Calculations on the reaction Ru(CO)3(dmbd·H)* + H2 → RuH(CO)3* + dmbd·H2 on TiN(111), with a full layer of O in the places of the next N, and H on one O in three, carrying the product of O-H* + Ru(dmbd)(CO)3 → O-Ru(CO)3(dmbd·H)* (0.93 nm² of surface per supercell) with r²SCAN+rVV10 (remark: not checked against measurements; other bonds change too; the reference surface relaxed to a lower form) yield a reaction energy (from the separated reactants to the adsorbed products) of -0.23 eV and a desorption energy of the gaseous product of 0.45 eV.
With transition-state theory on r²SCAN+rVV10, we obtain for the reaction Ru(tmm)(CO)3 → Ru(tmm)(CO)2* + CO (Ru(tmm)(CO)3 = tricarbonyl(trimethylenemethane)ruthenium) at a full inhibitor layer of octylphosphonic acid (bound by OctPO3H2 + OH* → PC8H18O3* + H2O; 4.1 per nm²) on amorphous SiO₂ film surface with an areal OH density of 4.1/nm² (supercell area 1.45 nm², p_gas = 10 Pa) (remark: not checked against measurements; from a constrained structure, not a true saddle; one patch of a glass that a learned potential made; the slab has a lower form; with estimated vibrations) a log10 of the prefactor of the reaction from the adsorbed state in s⁻¹ (250 °C) of 11.9 and a log10 of the rate constant of the reaction from the adsorbed state in s⁻¹ (250 °C) of -48.9.
With transition-state theory on r²SCAN+rVV10, we obtain for the reaction Mo(cht)(CO)3 → C10H7MoO3* + H* (by C-H scission; Mo(cht)(CO)3 = tricarbonyl(cycloheptatriene)molybdenum) at a full inhibitor layer of butanal (bound by butanal → C4H7O* + ½ H2; 4.0 per nm²) on bare W(110) slab (supercell area 1.48 nm², p_gas = 10 Pa) (remark: not checked against measurements; a product has no bond to the surface, and might desorb; with estimated vibrations) a log10 of the net rate per site in s⁻¹, ignoring competing reactions (150 °C) of -27.9, a log10 of the net rate per site in s⁻¹, ignoring competing reactions (250 °C) of -23.5 and a log10 of the net rate per site in s⁻¹, ignoring competing reactions (350 °C) of -20.4.
Calculations on MoCl5 adsorbed on aminated monoclinic HfO₂(001) surface with 3.8 NH₂ and 3.8 OH groups per nm² (all in bridging sites) (supercell area 1.06 nm², p_gas = 10 Pa) with transition-state theory on HSE06-D3(BJ)//r²SCAN+rVV10 (remark: not checked against measurements; the adsorbed molecule has a nearly broken bond; the slab has a lower form) yield a log10 of the equilibrium fractional coverage by the intact molecule, ignoring reactions (250 °C) of 0.0.